Simulation summary

| crystal | symmetry | method | average on-site force constant of Bi [N/m] | average on-site force constant of Se [N/m] | average on-site force constant of Br [N/m] |
|---|---|---|---|---|---|
| Bi$_3$Se$_4$Br | C2/m | r2SCAN+rVV10 | 97 | 93 | 31 |